Simulation summary

Compound, Space group, Case, Functional, Shear modulus μ [GPa], Young's modulus [GPa]
CaLaAu2Ge2, "P-6m2, hexagonal", -, r2SCAN, 39, 99
CoIn2, "Fddd, orthorhombic", NM calculation, PBE, 28, 76